S-doped GaAs (F-43m, 3.4×10²⁰ cm⁻³, 1.56% of As sites substituted), periodic dopants in the neutral charge state, lattice vectors of the r2SCAN-relaxed undoped host, spin-orbit effects omitted | LAK on r2SCAN geometries (remark: not checked against measurements) | shift of the valence band maximum on doping, referenced to the host atomic cores -0.035 eV | valence-band-edge spectral weight after doping 98 % | S contribution to the valence band maximum 0.5 % | ΔE<sub>CBM</sub> (doped minus undoped, host cores aligned) -0.135 eV | Bloch spectral weight of the CB edge 76 % | S character of the CBM 3.3 %